First-principles data

* I4/mmm In(101) on P3m1 CuScS2(11-20): r2SCAN+rVV10 with HSE06 band edges (remark: this method failed a lab check: a barrier's change between two metals on one substrate) electron injection barrier 0.674 eV, hole injection barrier 1.17 eV
* W(110) (Pm-3n) on cubic BN(110): r2SCAN+rVV10 with HSE06 band edges (remark: this method failed a lab check: a barrier's change between two metals on one substrate) electron injection barrier 3.03 eV, hole injection barrier 2.76 eV